At the DFT-r2SCAN level, Mg3Hf2ZrN6 (C2/m) shows an ε∞ of 7.35, an ionic permittivity of 37.9, a refractive index (RI) of 2.71, a birefringence δ of 0.396, an electronic zero-frequency reflectivity R(0) of 0.213 and a high-frequency polarizability α∞ of 22.0 Å³ per formula unit. At the DFT-HSE06 level, ReGaSi (P4/nmm) shows an ε∞ of 17.8, a refractive index (RI) of 4.22, a birefringence δ of 0.285, an electronic zero-frequency reflectivity R(0) of 0.380 and a high-frequency polarizability α∞ of 8.27 Å³ per formula unit. According to r2SCAN+U and HSE06, CrO(PO4) (Pnma) has an ε∞ of 3.54, an ionic permittivity of 3.54, a refractive index (RI) of 1.88, a birefringence δ of 0.172, an electronic zero-frequency reflectivity R(0) of 0.093 and a high-frequency polarizability α∞ of 9.18 Å³ per formula unit. According to r2SCAN+U and HSE06, Ba2ScWO6 (R-3m) has an ε∞ of 5.95, an ionic permittivity of 24.1, a refractive index (RI) of 2.44, a birefringence δ of 0.092, an electronic zero-frequency reflectivity R(0) of 0.175 and a high-frequency polarizability α∞ of 20.5 Å³ per formula unit. According to DFT-r2SCAN, double perovskite Sr2AlTaO6 (Fm-3m) has an ε∞ of 4.02, an ionic permittivity of 19.3, a refractive index (RI) of 2.00, a birefringence δ of 0.000, an electronic zero-frequency reflectivity R(0) of 0.112 and a high-frequency polarizability α∞ of 14.1 Å³ per formula unit. According to DFT-r2SCAN, BiTaO4 (Pnc2) has an ε∞ of 5.48, an ionic permittivity of 39.1, a refractive index (RI) of 2.34, a birefringence δ of 0.262, an electronic zero-frequency reflectivity R(0) of 0.161 and a high-frequency polarizability α∞ of 11.8 Å³ per formula unit. At the DFT-r2SCAN level, SrZrGe2O7 (C2) shows an ε∞ of 3.43, an ionic permittivity of 9.29, a refractive index (RI) of 1.85, a birefringence δ of 0.044, an electronic zero-frequency reflectivity R(0) of 0.089 and a high-frequency polarizability α∞ of 16.4 Å³ per formula unit. According to DFT-HSE06, half-Heusler YAuSn has an ε∞ of 18.4, a refractive index (RI) of 4.29, a birefringence δ of 0.000, an electronic zero-frequency reflectivity R(0) of 0.387 and a high-frequency polarizability α∞ of 15.3 Å³ per formula unit. At the DFT-HSE06 level, In2CrF6 (P-1) shows an ε∞ of 3.02, a refractive index (RI) of 1.74, a birefringence δ of 0.198, an electronic zero-frequency reflectivity R(0) of 0.072 and a high-frequency polarizability α∞ of 12.1 Å³ per formula unit. According to DFT-r2SCAN, Ca11Al14O32 (C2) has an ε∞ of 2.55, an ionic permittivity of 3.56, a refractive index (RI) of 1.60, a birefringence δ of 0.010, an electronic zero-frequency reflectivity R(0) of 0.053 and a high-frequency polarizability α∞ of 70.3 Å³ per formula unit. At the DFT-HSE06 level, CaMg2SbAs (P3m1) shows an ε∞ of 8.40, a refractive index (RI) of 2.90, a birefringence δ of 0.066, an electronic zero-frequency reflectivity R(0) of 0.237 and a high-frequency polarizability α∞ of 21.7 Å³ per formula unit. According to DFT-HSE06, BiCrSe3 (P21/m) has an ε∞ of 11.7, a refractive index (RI) of 3.43, a birefringence δ of 1.033, an electronic zero-frequency reflectivity R(0) of 0.301 and a high-frequency polarizability α∞ of 23.3 Å³ per formula unit.